First-principles data

crystal & space group & system & functional & result \\
\hline
Hf$_{2}$Sn$_{2}$Se$_{3}$S$_{5}$ & Cm & +3% shear, axes [010] and [100] & SevenNet-l3i5+D3(BJ) (machine-learned potential) & E$_{strained}$ − E$_{unstrained}$ 2.081 meV atom⁻¹; τ$_{shear}$ 0.949 GPa \\
delafossite CuInO$_{2}$ & - & biaxially strained by +1% in the (0001) plane & PET-OMat-S+D3(BJ) (machine-learned potential) & E$_{strained}$ − E$_{unstrained}$ 1.595 meV atom⁻¹; direction-averaged in-plane stress σ$_{ip}$ (positive for tension) 1.782 GPa \\